Simulation summary

## hexagonal LiNbO2 (P63/mmc), (10-10) plane strained biaxially by -2%
DFT (PBEsol) results
calculated E_gap: 1.49 eV

## tetragonal Al3As4In2P (I-4m2), sheared by +3.6% between the [001] and [100] axes
DFT (r2SCAN) results
strain energy per atom: 4.847 meV/atom
shear stress component: 1.767 GPa